Computed values

## Hf3Ni [P4/mmm]
HSE06 results
computed Eg: 0.00 eV

## SrLaGa4 [I-4m2]
PBEsol results
bulk modulus: 61 GPa